First-principles data

A (11-20)-oriented surface of trigonal nickel gold indium antimonide (Ni2AuInSb) [P3m1, no. 156] (6.3 Å film) was studied in HSE06, where its calculated band gap equals 0.00 eV.

A (11-20)-oriented surface of trigonal strontium lanthanum platinum arsenide (SrLaPt2As2) [P-3m1, no. 164] (6.4 Å film) was studied in r2SCAN, where its work function equals 3.90 eV.

Within r2SCAN, Pd replacing Li (Pd_{Li}) in monoclinic LiSb3O8 [P2_1/c, no. 14] (1 in 4) is found to have a lattice constant a of 5.670 Å, a lattice constant b of 4.752 Å, a lattice constant c of 10.44 Å, a mean distance from the doped site to its 6 nearest neighbours of 2.172 Å and a change in volume per atom of 2.789 %.

Within OFR2, tetragonal intermetallic ZrW4Mo5 [P4/mmm, no. 123] is found to have a density of states within about 0.2 eV of the Fermi level of 0.553 states/eV per atom.

A neutral vacancy on the Ag sublattice (V_{Ag}) (site 2 of 4) in orthorhombic silver indium antimonide (Ag6InSb) [Pmm2, no. 25] (32-atom cell, from the pure elements) was studied in OFR2 (remark: doubtful: it includes the strain energy of another functional's geometry), where its formation energy equals 0.43 eV.

monoclinic Mg2SnGe2O8 [C2/m, no. 12] was studied in G0W0+BSE, where its refractive index at 589 nm with excitons equals 1.845.

Within HSE06, rhombohedral sodium barium arsenide (Na4BaAs2) [R-3m, no. 166] is found to have a volume of 27.0 Å³ per atom.

Au4InGa2 [R-3m] was studied in r2SCAN, where its volume equals 20.4 Å³ per atom.